With PBEsol with a finer k-mesh on r2SCAN+rVV10 geometries, we obtain for a shorted MIM capacitor with a wurtzite Al0.67Sc0.33N(0001) dielectric and Pt(111) electrodes (8 cation planes thick, ordered alloy with zigzag chains of the rarer cation, fcc Pt strained to fit the film, abrupt single-domain model, polarized from bottom to top, with one added N atom in the layer of cation plane 2 from the bottom, one per 55 Å², neutral cell) (remark: not checked against measurements) a formation energy of the added N (relative to N2 at 0 K, uncorrected) of 2.46 eV.